C1 Ge1 Si1 Sn1 (Cm), Ga-for-Si substitution (Ga_{Si}) (site 3 of 3), 8.33% Ga / r²SCAN / lattice constant a 18.81 Å / lattice constant b 3.729 Å / lattice constant c 6.511 Å / mean distance from the doped site to its 2 nearest neighbours 2.036 Å / change in volume per atom 0.443 %